compound	symmetry	case	method	remark	result
ZnSe (zinc selenide)	-	slab model of the (10-10) surface, about 10 Å thick, with Te for the outermost Se	HSE	-	theoretical direct gap E_g,dir 2.090 eV
InAlPAs	R3m, #160	neutral indium-on-phosphorus antisite (In_P), 28-atom cell	PW91	doubtful: the moment doesn't fit the electron count, so bands are partly filled on this k-mesh	total spin magnetic moment of the cell 0.694 μ_B; max. atomic spin moment m_s 0.175 μ_B